{"formula": "CaAg3VO4", "sg": "P-1", "case": "no spin", "xc": "r2SCAN+U", "heat of formation [eV per atom]": -1.80}
{"formula": "monoclinic Ca2Sc2O5 (calcium scandium oxide)", "sg": "P21/m, #11", "xc": "r²SCAN", "heat of formation [eV per atom]": -3.52}
{"formula": "trigonal Mg3NiSb (magnesium nickel antimonide)", "sg": "P-3m1, #164", "xc": "r2SCAN+rVV10", "heat of formation [eV per atom]": -0.19}
{"formula": "tetragonal Sr3Mo2Al3 intermetallic", "sg": "P4/nmm, #129", "xc": "r²SCAN", "heat of formation [eV per atom]": 0.02}
{"formula": "monoclinic AuInMoS4 (gold indium molybdenum sulfide)", "sg": "P2, #3", "xc": "r2SCAN+rVV10", "heat of formation [eV per atom]": -0.66}
{"formula": "ZnPd2SiO5", "sg": "P2221", "xc": "r²SCAN", "heat of formation [eV per atom]": -1.59}
{"formula": "monoclinic YRhTiO5 (yttrium rhodium titanium oxide)", "sg": "P21, #4", "xc": "r²SCAN", "heat of formation [eV per atom]": -2.59}
{"formula": "orthorhombic Pd3B2 (palladium boride)", "sg": "Pmn21, #31", "xc": "r²SCAN", "heat of formation [eV per atom]": -0.20}
{"formula": "cubic CsCuTeS3", "sg": "P213, #198", "xc": "r2SCAN+rVV10", "heat of formation [eV per atom]": -0.51}
{"formula": "Ca11Sb10", "sg": "I4/mmm", "case": "no spin", "xc": "r2SCAN+rVV10", "heat of formation [eV per atom]": -1.13}
{"formula": "orthorhombic FeSi2 (iron disilicide)", "sg": "Pnma, #62", "xc": "r²SCAN", "heat of formation [eV per atom]": -0.20, "observed": "FeSi2 (Cmce): formation enthalpy = -81.9 kJ/mol"}
{"formula": "NiAs-type RhBi", "xc": "r2SCAN+rVV10", "heat of formation [eV per atom]": -0.20}
{"formula": "monoclinic GeNbSbO5", "sg": "P21/c, #14", "xc": "r2SCAN+rVV10", "heat of formation [eV per atom]": -2.03}
{"formula": "monoclinic MgAl2TiO6 (magnesium aluminum titanium oxide)", "sg": "P21/c, #14", "xc": "r²SCAN", "heat of formation [eV per atom]": -3.23}
{"formula": "trigonal Ga2TiS5 (gallium titanium sulfide)", "sg": "P3m1, #156", "xc": "r2SCAN+rVV10", "heat of formation [eV per atom]": -1.02}
{"formula": "monoclinic SrCu3SbO5", "sg": "C2/m, #12", "xc": "r²SCAN", "heat of formation [eV per atom]": -1.38}
{"formula": "rhombohedral Ti6AsSe8", "sg": "R-3, #148", "xc": "r²SCAN", "heat of formation [eV per atom]": -1.23}
{"formula": "monoclinic FeMo3O6 (iron molybdenum oxide)", "sg": "Pc, #7", "xc": "r2SCANh", "heat of formation [eV per atom]": -1.83}
{"formula": "triclinic VO2F (vanadium dioxyfluoride)", "sg": "P1, #1", "xc": "r²SCAN", "heat of formation [eV per atom]": -2.64}
{"formula": "Zr2SiO6", "sg": "C2", "xc": "r²SCAN", "heat of formation [eV per atom]": -3.49}
{"formula": "rhombohedral Be3Al2C3 (beryllium aluminum carbide)", "sg": "R3m, #160", "xc": "r²SCAN", "heat of formation [eV per atom]": -0.15}
{"formula": "AcAgAlNbO6", "sg": "R3", "xc": "r²SCAN", "heat of formation [eV per atom]": -2.83}
{"formula": "rhombohedral SmPt3Al9 intermetallic", "sg": "R32, #155", "xc": "GGA-PBEsol", "heat of formation [eV per atom]": -0.81}
{"formula": "monoclinic TiW2Ni intermetallic", "sg": "P21/m, #11", "xc": "r²SCAN", "heat of formation [eV per atom]": -0.20}